DFT results

Crystal	Space group	System	Functional	Result
Bi2As2O5S	P-1	-	r²SCAN+D4	calculated bandgap 2.3 eV
NiAlSi	No. 216	spin-orbit: if heavy	r2SCAN	r2SCAN electron-phonon resistivity at 300 K in the lowest-resistivity direction, including any SOC correction 6.75 μΩ cm; ratio of worst-direction to best-direction resistivity in r2SCAN, after any SOC correction 1.00; ρ_ph(77 K) from Ziman's formula (r2SCAN, with any SOC correction) 0.58 μΩ cm; phonon-limited TCR at 300 K (r2SCAN, including any SOC correction) 0.412 % per K; τ_Drude (300 K, r2SCAN, SOC-corrected where applicable) 13.4 fs; Drude plasma energy at the r2SCAN level, with any correction for the spin-orbit interaction 7.36 eV
PbAs₂O₆	No. 162	temperature: 300	Boltzmann equation in r²SCAN	orientation-averaged phonon thermal conductivity at 300 K from r²SCAN Boltzmann transport calculations 8.24 W/(m K); lattice thermal conductivity along the least conductive direction at 300 K (r2SCAN) 3.66 W/(m K); maximum-to-minimum directional phonon thermal conductivity ratio at 300 K from the r²SCAN functional 2.9; average frequency-normalised phonon broadening at 300 K at the r2SCAN level 1.2 %; ratio of coherence conductivity κ_c to total lattice thermal conductivity κ_L at 300 K (BTE with the r2SCAN functional) 2.82 %
BiNiO₄	No. 109	-	r²SCAN+U	shear modulus 57 GPa; Young's modulus 151 GPa